Relaxed structures from a DFT study of randomly placed Sn atoms on Mo sites in Mo (Im-3m); 3.0 per 100 lattice sites

They can include metastable forms, forms that only their symmetry keeps from distorting, and reference structures, such as a clean host or a free molecule. Many lattices were held, and may come from another functional. Learned potentials proposed many of the starting structures, and made any amorphous part.

A periodic cell (194 Mo and 6 Sn atoms), relaxed in PBEsol with the lattice free:
200
Lattice="-3.1277 -6.2583 -12.5214 3.1296 -12.5163 6.2601 -14.0921 -1.5644 4.6998" pbc="T T T"
Mo -4.705 -7.826 -10.948
Mo -6.257 -9.387 -9.397
Mo -3.132 -9.389 -9.38
Mo -6.25 -6.252 -9.384
Mo -3.121 -6.256 -9.394
Mo -1.572 -14.08 -7.822
Mo -4.684 -10.953 -7.837
Mo -1.559 -10.951 -7.838
Mo -7.811 -10.945 -7.815
Mo -14.139 -7.792 -7.767
Mo -10.922 -7.794 -7.788
Mo -7.808 -7.81 -7.825
Mo -4.696 -7.822 -7.831
Mo -1.57 -7.819 -7.813
Mo -4.697 -4.692 -7.822
Mo -6.26 -15.642 -6.252
Mo -3.132 -15.644 -6.262
Mo -9.43 -12.562 -6.295
Mo -6.215 -12.56 -6.294
Mo -3.114 -12.517 -6.253
Mo -12.538 -9.373 -6.254
Mo -3.127 -9.394 -6.259
Mo -9.436 -9.341 -6.283
Mo -6.222 -9.344 -6.307
Mo -9.385 -6.26 -6.251
Mo -6.27 -6.251 -6.256
Mo -3.138 -6.266 -6.26
Mo -12.529 -12.527 -6.225
Mo -15.671 -9.381 -6.224
Mo -12.532 -6.241 -6.239
Mo -7.817 -17.203 -4.717
Mo -4.678 -17.196 -4.695
Mo -1.558 -17.215 -4.697
Mo -14.092 -14.083 -4.676
Mo -10.969 -14.094 -4.703
Mo -7.822 -14.09 -4.693
Mo -4.68 -14.087 -4.703
Mo -1.556 -14.077 -4.69
Mo -14.082 -10.951 -4.667
Mo -10.951 -10.957 -4.673
Sn -7.827 -10.951 -4.696
Mo -4.7 -10.943 -4.687
Mo -1.575 -10.948 -4.699
Mo -14.087 -7.833 -4.683
Mo -10.964 -7.82 -4.686
Mo -7.818 -7.828 -4.688
Mo -4.677 -7.805 -4.701
Mo -1.568 -7.825 -4.692
Mo -7.811 -4.69 -4.697
Mo -4.693 -4.691 -4.69
Mo -1.571 -4.691 -4.714
Mo -9.442 -18.748 -3.108
Mo -6.21 -18.721 -3.099
Mo -9.403 -15.654 -3.119
Mo -12.542 -15.648 -3.139
Mo -6.257 -15.639 -3.138
Mo -3.135 -15.636 -3.127
Mo -0.01 -15.641 -3.131
Mo -9.439 -12.551 -3.096
Mo -6.216 -12.553 -3.097
Mo -12.538 -12.519 -3.12
Mo -3.124 -12.514 -3.135
Mo -0.013 -12.515 -3.133
Mo -12.536 -9.399 -3.139
Mo -3.115 -9.388 -3.137
Mo -9.435 -9.341 -3.083
Mo -6.213 -9.349 -3.099
Mo -15.664 -6.26 -3.131
Mo -12.531 -6.274 -3.102
Mo -3.14 -6.264 -3.132
Mo -9.396 -6.249 -3.133
Mo -6.268 -6.248 -3.123
Mo -6.261 -3.14 -3.141
Mo -3.141 -3.129 -3.13
Mo -14.097 -17.211 -1.564
Mo -11.004 -17.238 -1.602
Mo -7.779 -17.235 -1.599
Mo -4.682 -17.206 -1.564
Mo -14.092 -14.082 -1.557
Mo -7.784 -14.054 -1.594
Mo -4.68 -14.098 -1.574
Mo -1.566 -14.085 -1.57
Mo -10.997 -14.045 -1.601
Mo -14.09 -10.958 -1.557
Mo -1.547 -10.959 -1.58
Mo -7.832 -10.947 -1.589
Mo -14.092 -7.829 -1.579
Mo -10.956 -7.813 -1.564
Mo -4.688 -7.81 -1.58
Mo -1.576 -7.836 -1.568
Mo -14.085 -4.696 -1.562
Mo -10.955 -4.69 -1.577
Mo -7.825 -4.704 -1.581
Mo -4.686 -4.692 -1.568
Mo -1.559 -4.697 -1.564
Mo -1.568 -1.552 -1.565
Mo -4.681 -10.956 -1.543
Mo -10.967 -10.941 -1.547
Mo -7.827 -7.813 -1.548
Mo -6.211 -3.161 -0.059
Mo -12.541 -18.786 0.01
Mo -12.525 -15.653 0.013
Mo -6.272 -15.656 -0.004
Mo -3.133 -15.653 0.006
Sn -9.396 -15.648 0.009
Mo 0.007 -15.646 0.001
Mo -3.092 -12.555 -0.044
Mo -12.541 -12.507 0.007
Mo -9.408 -12.528 0.013
Mo -6.299 -12.548 -0.032
Mo 0.009 -12.513 -0.009
Mo -12.528 -9.394 -0.008
Mo -9.402 -9.406 0.004
Mo 0.005 -9.389 -0.003
Mo -6.313 -9.339 -0.032
Mo -3.091 -9.339 -0.043
Mo -12.532 -6.259 0.015
Mo -9.389 -6.282 -0.021
Mo -6.259 -6.258 -0.001
Mo -0.043 -6.3 0.047
Mo -3.14 -6.243 0.005
Mo -9.432 -3.165 -0.043
Mo -3.129 -3.127 0.004
Mo -0.053 -3.089 0.044
Mo -14.133 -7.865 1.524
Mo -10.914 -7.872 1.524
Mo -14.14 -4.652 1.523
Mo -10.971 -4.702 1.473
Mo -7.782 -4.728 1.532
Sn -7.775 -1.514 1.516
Mo -11.003 -17.259 1.607
Mo -7.779 -17.252 1.611
Mo -4.683 -14.067 1.57
Mo -1.548 -14.095 1.559
Mo 1.56 -14.078 1.565
Mo -11.006 -14.04 1.608
Mo -7.792 -14.048 1.61
Mo -14.086 -10.963 1.57
Mo -10.946 -10.953 1.568
Mo 1.559 -10.959 1.56
Mo -7.82 -10.941 1.557
Sn -4.695 -10.943 1.566
Mo -1.573 -10.949 1.566
Mo -7.827 -7.811 1.574
Mo -4.692 -7.83 1.558
Mo -1.558 -7.81 1.569
Mo -4.678 -4.716 1.579
Mo -1.578 -4.692 1.575
Mo -4.688 -1.568 1.554
Mo -6.255 -15.65 3.137
Mo -9.396 -15.645 3.122
Mo -12.528 -12.501 3.136
Mo -9.403 -12.506 3.148
Mo 0.006 -12.522 3.124
Mo -12.536 -9.384 3.133
Mo -9.406 -9.385 3.126
Mo 0.019 -9.39 3.124
Sn -12.532 -6.266 3.137
Mo -9.408 -6.254 3.136
Mo -6.273 -6.264 3.123
Mo -0.009 -6.263 3.147
Mo -3.138 -6.248 3.126
Mo -12.528 -3.141 3.141
Mo -12.544 -15.64 3.156
Mo -6.302 -12.551 3.161
Mo -3.094 -12.564 3.157
Mo -6.313 -9.348 3.177
Mo -3.088 -9.346 3.176
Sn -9.444 -3.177 3.179
Mo -6.224 -3.162 3.154
Mo -10.956 -14.084 4.705
Mo -7.834 -14.083 4.688
Mo -4.684 -14.081 4.702
Mo -1.544 -14.079 4.677
Mo -10.962 -10.965 4.693
Mo 1.566 -10.952 4.694
Mo -7.839 -10.946 4.704
Mo -4.687 -10.928 4.674
Mo -1.544 -10.938 4.703
Mo -10.914 -7.876 4.746
Mo -7.824 -7.838 4.703
Mo -4.695 -7.808 4.696
Mo -1.558 -7.821 4.692
Mo -7.797 -4.753 4.745
Mo -10.981 -4.713 4.821
Mo -9.422 -15.641 6.235
Mo -6.3 -12.468 6.214
Mo -3.069 -12.452 6.209
Mo -9.411 -12.512 6.268
Mo 0.014 -12.514 6.256
Mo 3.122 -12.509 6.259
Mo -12.528 -9.399 6.275
Mo -9.392 -9.395 6.265
Mo -6.268 -9.383 6.281
Mo -12.542 -6.264 6.266
Mo -10.966 -14.076 7.822
Mo -7.871 -14.035 7.791
Mo -10.948 -10.953 7.829
Mo -7.826 -10.939 7.826
Mo -9.423 -12.52 9.397

A periodic cell (194 Mo and 6 Sn atoms), relaxed in PBEsol with the lattice free:
200
Lattice="0.01 -6.2607 -12.523 -12.5196 -6.2534 3.1371 -6.2638 12.5232 -6.2575" pbc="T T T"
Mo -7.86 4.657 -17.26
Mo -9.395 3.125 -15.651
Mo -6.255 3.15 -15.657
Mo -12.517 0.027 -15.638
Mo -9.392 0.017 -15.637
Mo -12.519 3.137 -15.649
Sn -6.254 6.262 -15.642
Mo -17.17 -1.592 -14.115
Mo -10.935 -1.55 -14.07
Mo -7.81 -1.558 -14.082
Sn -4.684 -1.563 -14.093
Mo -14.067 -1.544 -14.069
Mo -17.174 1.62 -14.126
Mo -14.079 1.585 -14.08
Mo -10.951 1.57 -14.08
Mo -7.827 1.574 -14.068
Mo -4.677 1.561 -14.087
Mo -10.965 4.698 -14.077
Mo -7.867 4.656 -14.044
Mo -12.499 -6.26 -12.511
Mo 0.007 -6.261 -12.516
Mo -6.281 -3.179 -12.485
Mo -3.074 -3.175 -12.492
Mo -15.635 -3.121 -12.505
Mo -12.53 -3.133 -12.517
Mo -9.394 -3.127 -12.524
Mo -15.655 0.009 -12.52
Mo -12.529 0.005 -12.518
Mo -9.392 0.021 -12.534
Mo -6.292 0.043 -12.504
Mo -3.083 0.045 -12.477
Mo -15.636 3.147 -12.516
Mo -12.513 3.138 -12.516
Mo -9.386 3.136 -12.522
Mo -6.258 3.126 -12.525
Mo -9.399 6.268 -12.51
Mo -6.253 6.261 -12.522
Mo -10.957 -7.831 -10.955
Mo -7.813 -7.829 -10.957
Mo -4.692 -7.819 -10.953
Mo -14.072 -4.678 -10.963
Mo -10.986 -4.737 -10.993
Mo -7.779 -4.74 -10.99
Mo -1.593 -4.658 -10.993
Mo -14.083 -1.56 -10.954
Mo -4.667 -1.567 -10.975
Mo -10.998 -1.523 -10.998
Mo -7.784 -1.536 -10.997
Mo -10.96 1.575 -10.965
Mo -7.822 1.574 -10.953
Mo -4.679 1.581 -10.959
Mo -10.947 4.697 -10.957
Mo -7.815 4.704 -10.965
Mo -14.083 -7.817 -10.946
Mo -4.684 -4.702 -10.943
Mo -17.17 -1.604 -10.9
Mo -17.169 1.622 -10.909
Mo -14.075 1.57 -10.936
Mo -14.079 4.703 -10.949
Mo -4.692 4.697 -10.949
Mo -7.824 7.827 -10.94
Mo -12.494 -9.375 -9.397
Mo -9.375 -9.375 -9.388
Mo -12.515 -6.265 -9.387
Mo -9.382 -6.258 -9.382
Mo -6.23 -6.27 -9.394
Mo -3.112 -6.257 -9.393
Mo -15.632 -3.115 -9.381
Mo -12.512 -3.118 -9.381
Sn -9.385 -3.132 -9.39
Mo -6.26 -3.146 -9.381
Mo -3.144 -3.121 -9.384
Mo -9.414 -0.061 -9.437
Mo -6.18 -0.053 -9.442
Mo -15.628 0.013 -9.389
Mo -12.529 0.02 -9.396
Mo -3.104 -0.003 -9.382
Mo -15.65 3.142 -9.392
Mo -12.546 3.143 -9.401
Mo -9.439 3.167 -9.43
Mo -6.205 3.169 -9.444
Mo -12.519 6.27 -9.389
Mo -9.386 6.286 -9.397
Mo -6.267 6.272 -9.399
Mo -6.267 9.391 -9.389
Mo -10.979 1.543 -7.863
Sn -7.771 1.52 -7.876
Mo -7.788 4.75 -7.857
Mo -11.002 4.754 -7.86
Mo -14.062 -7.814 -7.806
Mo -10.945 -7.817 -7.821
Mo -7.823 -7.824 -7.823
Mo -14.081 -4.693 -7.809
Mo -10.992 -4.731 -7.774
Mo -7.773 -4.727 -7.783
Mo -4.689 -4.698 -7.823
Mo -1.603 -4.652 -7.784
Mo -14.094 -1.571 -7.833
Mo -4.672 -1.583 -7.835
Mo -1.562 -1.558 -7.821
Mo -10.998 -1.543 -7.779
Mo -7.779 -1.525 -7.778
Mo -17.222 1.577 -7.821
Mo -14.085 1.573 -7.81
Mo -4.688 1.56 -7.826
Mo -17.219 4.709 -7.821
Mo -14.096 4.718 -7.825
Mo -4.684 4.696 -7.81
Mo -10.959 7.834 -7.825
Mo -7.815 7.838 -7.818
Mo -12.513 -9.39 -6.256
Mo -12.517 -6.266 -6.258
Mo -6.256 -6.256 -6.257
Mo -15.635 -3.133 -6.259
Mo -9.381 -3.135 -6.266
Mo -3.124 -3.123 -6.257
Mo -15.694 -0.035 -6.298
Mo -12.504 -0.041 -6.294
Mo -3.117 -0.002 -6.258
Mo -3.126 3.12 -6.268
Mo -15.685 3.185 -6.299
Mo -12.479 3.178 -6.296
Mo -15.653 6.276 -6.253
Mo -12.537 6.29 -6.257
Mo -9.395 6.272 -6.253
Mo -6.265 6.278 -6.268
Mo -9.396 9.385 -6.264
Mo -6.275 9.382 -6.27
Mo -9.389 -6.268 -6.243
Mo -12.518 -3.134 -6.235
Mo -6.238 -3.138 -6.25
Mo -9.42 -0.03 -6.216
Mo -6.203 -0.044 -6.216
Sn -9.441 3.188 -6.203
Mo -6.211 3.172 -6.236
Mo -10.948 -7.806 -4.687
Mo -14.091 -4.681 -4.684
Mo -10.955 -4.686 -4.679
Mo -7.826 -4.686 -4.686
Mo -4.69 -4.693 -4.697
Mo -14.076 -1.554 -4.691
Mo -10.945 -1.581 -4.681
Mo -7.824 -1.577 -4.675
Mo -4.693 -1.564 -4.69
Mo -1.564 -1.566 -4.694
Mo -7.803 1.525 -4.652
Mo -17.211 1.576 -4.688
Sn -14.088 1.573 -4.685
Mo -4.674 1.565 -4.692
Mo -1.56 1.557 -4.7
Mo -17.229 4.717 -4.697
Mo -14.103 4.704 -4.684
Mo -4.692 4.697 -4.68
Mo -14.095 7.827 -4.687
Mo -7.831 7.837 -4.692
Mo -4.707 7.828 -4.696
Mo -10.96 7.851 -4.688
Mo -11.015 1.536 -4.64
Mo -11.01 4.774 -4.625
Mo -7.8 4.753 -4.65
Mo -6.303 3.081 -3.153
Mo -3.086 3.086 -3.177
Mo -6.299 6.32 -3.165
Mo -12.512 -9.376 -3.113
Mo -12.515 -6.256 -3.137
Mo -9.379 -6.261 -3.122
Mo -12.523 -3.136 -3.116
Mo -9.392 -3.128 -3.135
Mo -6.258 -3.13 -3.128
Mo -3.122 -3.13 -3.128
Mo -15.698 -0.037 -3.09
Mo -12.477 -0.041 -3.077
Mo -9.377 -0.005 -3.108
Mo -6.262 -0.012 -3.117
Mo -3.131 -0.009 -3.131
Mo -9.396 3.14 -3.114
Mo -15.695 3.177 -3.081
Mo -12.494 3.187 -3.072
Mo -15.643 6.28 -3.136
Mo -10.956 -4.69 -1.558
Mo -7.824 -4.685 -1.557
Mo -14.084 -1.575 -1.559
Mo -10.951 -1.563 -1.56
Mo -7.823 -1.559 -1.563
Mo -4.685 -1.562 -1.56
Mo -1.562 -1.565 -1.573
Mo -14.082 1.579 -1.565
Mo -7.834 1.559 -1.567
Mo -4.698 1.57 -1.559
Mo -1.553 1.554 -1.573
Mo -10.949 1.571 -1.548
Mo -12.517 -6.253 0.012
Mo -12.509 -3.124 0.008
Mo -9.386 -3.129 0.014
Mo -6.255 -3.124 0.004
Mo -9.388 -0.006 -0.003
Mo -6.261 -0.012 -0.002
Mo -3.146 -0.012 -0.01
Mo -15.603 0.056 -0.018
Mo -10.954 -4.686 1.561

A periodic cell (194 Mo and 6 Sn atoms), relaxed in PBEsol with the lattice free:
200
Lattice="-0.0001 12.5168 6.2619 0.0008 6.2582 -12.523 -15.6514 -0.0003 0.0009" pbc="T T T"
Mo -12.521 6.264 -12.506
Mo -9.384 6.258 -12.511
Mo -14.089 7.824 -10.968
Mo -10.956 7.818 -10.961
Mo -7.825 7.819 -10.965
Mo -4.692 7.837 -10.952
Mo -1.564 7.844 -10.952
Mo -3.134 6.249 -9.391
Mo -15.64 6.273 -9.391
Mo -12.52 6.265 -9.388
Mo -9.392 6.268 -9.401
Mo -6.269 6.262 -9.395
Mo -15.649 9.382 -9.385
Mo -12.519 9.386 -9.386
Mo -9.39 9.389 -9.385
Mo -6.258 9.385 -9.387
Mo -3.128 9.367 -9.401
Mo -12.508 12.505 -9.393
Mo -9.389 12.506 -9.392
Mo -6.272 12.514 -9.382
Mo -15.604 12.475 -9.348
Mo -3.173 12.472 -9.348
Mo -11.002 4.737 -7.877
Mo -7.797 4.743 -7.862
Mo -14.087 4.69 -7.819
Mo -4.727 4.743 -7.791
Mo -1.519 4.737 -7.793
Mo -14.081 7.822 -7.832
Mo -10.959 7.825 -7.835
Mo -7.831 7.833 -7.833
Mo -4.696 7.835 -7.827
Mo -1.56 7.827 -7.828
Mo -14.079 10.949 -7.83
Mo -10.957 10.947 -7.823
Mo -4.697 10.947 -7.837
Mo -1.567 10.941 -7.814
Mo -7.829 10.954 -7.845
Mo -14.076 14.077 -7.806
Mo -10.953 14.065 -7.811
Mo -7.824 14.077 -7.831
Mo -4.706 14.077 -7.839
Mo -1.558 14.081 -7.845
Mo -15.625 3.129 -6.261
Mo -12.511 3.133 -6.267
Mo -6.294 3.133 -6.258
Mo -3.14 3.134 -6.256
Mo -15.647 6.264 -6.264
Mo -12.535 6.264 -6.256
Mo -9.383 6.253 -6.261
Mo -6.254 6.268 -6.262
Mo -3.128 6.279 -6.262
Mo -12.513 9.385 -6.254
Mo -9.395 9.372 -6.261
Mo -6.261 9.368 -6.265
Mo -3.125 9.387 -6.269
Mo -0.001 9.384 -6.26
Mo -12.523 12.517 -6.265
Mo -9.399 12.513 -6.275
Mo -6.261 12.511 -6.257
Mo -3.12 12.508 -6.27
Mo 0 12.509 -6.251
Mo -15.642 15.649 -6.266
Mo -12.52 15.643 -6.254
Mo -3.126 15.649 -6.254
Mo -6.267 15.659 -6.29
Sn -9.41 3.14 -6.248
Mo -9.394 15.647 -6.25
Mo -1.518 14.038 -4.753
Mo -4.691 14.085 -4.801
Mo -14.086 4.698 -4.693
Mo -7.788 4.741 -4.655
Mo -4.73 4.738 -4.724
Mo -1.517 4.748 -4.723
Mo -14.083 7.822 -4.689
Mo -10.955 7.835 -4.702
Mo -7.828 7.825 -4.691
Mo -4.695 7.821 -4.699
Mo -1.565 7.838 -4.685
Mo -14.089 10.949 -4.702
Mo -7.874 10.908 -4.746
Mo -4.648 10.901 -4.747
Mo -1.557 10.945 -4.7
Mo -10.963 10.953 -4.682
Mo -14.074 14.075 -4.693
Mo -10.966 14.079 -4.701
Mo -7.874 14.118 -4.746
Mo -14.074 17.206 -4.69
Mo -10.954 17.205 -4.712
Mo -7.839 17.214 -4.698
Mo -4.739 17.259 -4.736
Mo -1.52 17.258 -4.74
Mo -11.002 4.733 -4.649
Mo -9.373 12.508 -3.152
Mo -12.538 3.132 -3.122
Mo -9.377 3.133 -3.135
Mo -6.243 3.121 -3.122
Sn -3.125 3.129 -3.131
Mo -0.009 3.127 -3.126
Mo -3.133 6.241 -3.138
Mo -15.642 6.261 -3.147
Mo -12.525 6.258 -3.123
Mo -9.392 6.267 -3.115
Mo -6.264 6.276 -3.131
Mo -15.649 9.384 -3.138
Mo -12.523 9.385 -3.135
Mo -9.402 9.376 -3.139
Mo -6.265 9.395 -3.122
Mo -3.118 9.374 -3.14
Mo -15.649 12.505 -3.121
Mo -12.509 12.518 -3.148
Sn -6.255 12.505 -3.148
Mo -3.14 12.531 -3.127
Mo -12.541 15.65 -3.143
Mo -6.234 15.639 -3.146
Mo -0.015 15.648 -3.134
Mo -9.387 15.655 -3.122
Sn -3.121 15.651 -3.133
Mo -14.077 1.573 -1.57
Mo -10.956 1.581 -1.55
Mo -7.836 1.573 -1.555
Mo -14.071 4.695 -1.568
Mo -10.957 4.697 -1.554
Mo -7.836 4.695 -1.556
Mo -14.08 7.822 -1.568
Mo -10.954 7.811 -1.574
Mo -7.823 7.807 -1.566
Mo -4.702 7.828 -1.572
Mo -1.562 7.838 -1.554
Mo -10.97 10.94 -1.554
Mo -14.093 10.959 -1.581
Mo -1.557 10.958 -1.578
Mo -14.093 14.082 -1.569
Mo -11.007 14.054 -1.614
Mo -7.828 14.09 -1.571
Mo -4.739 1.525 -1.526
Mo -1.519 1.526 -1.521
Mo -4.741 4.735 -1.528
Mo -1.521 4.733 -1.529
Mo -7.862 10.895 -1.537
Mo -4.653 10.913 -1.526
Mo -1.515 14.039 -1.531
Mo -4.688 14.08 -1.481
Mo -15.645 0 0.002
Mo -6.271 0.007 0.001
Mo -15.643 3.119 0.02
Mo -12.521 3.132 0.005
Mo -9.391 3.128 -0.007
Mo -6.267 3.134 0.017
Mo -3.13 3.122 -0.003
Mo -15.606 6.224 -0.033
Mo -12.513 6.246 -0.002
Mo -9.387 6.249 0.004
Mo -3.174 6.227 -0.032
Mo -6.271 6.264 0.001
Mo -12.551 9.341 -0.04
Mo -9.354 9.346 -0.038
Mo -15.619 9.429 -0.043
Mo -6.26 9.381 0.011
Mo -3.167 9.42 -0.036
Mo -12.577 12.542 -0.042
Mo -6.248 12.501 -0.01
Mo -3.122 12.504 0.01
Mo -0.003 12.517 0.005
Mo -9.351 12.564 -0.033
Mo -4.731 14.039 1.544
Mo -1.524 14.03 1.534
Mo -14.077 4.684 1.561
Mo -10.956 4.701 1.568
Mo -7.825 4.691 1.56
Mo -4.705 4.686 1.572
Mo -1.564 4.702 1.578
Mo -14.106 7.815 1.578
Mo -10.972 7.83 1.572
Mo -7.81 7.812 1.569
Mo -4.686 7.822 1.562
Sn -1.567 7.823 1.573
Mo -7.842 10.946 1.58
Mo -1.554 10.937 1.559
Mo -14.061 10.967 1.569
Sn -10.953 10.952 1.567
Mo -4.718 10.955 1.574
Mo -10.999 14.029 1.614
Mo -14.094 14.097 1.56
Mo -7.789 14.059 1.614
Mo -6.261 9.385 3.131
Mo -6.259 12.499 3.126
Mo -3.136 12.537 3.131
Mo 0.001 12.514 3.134
Mo -12.553 9.339 3.172
Mo -9.35 9.339 3.17
Mo -15.616 9.426 3.173
Mo -3.17 9.442 3.181
Mo -12.566 12.546 3.181
Mo -9.352 12.546 3.186
Mo -4.694 10.943 4.697
Mo -14.097 10.954 4.716
Mo -10.961 10.955 4.686
Mo -7.814 10.954 4.712
Mo -1.562 10.958 4.695
Mo -3.129 12.514 6.261
